[HSEsol] ordered Sr0.5Ca0.5ZnCl4 (space group I-4, No. 82) (remark: doubtful: it includes the strain energy of another functional's geometry): energy of mixing from SrZnCl4 and CaZnCl4 in the I41/a structure = 2.784 meV/atom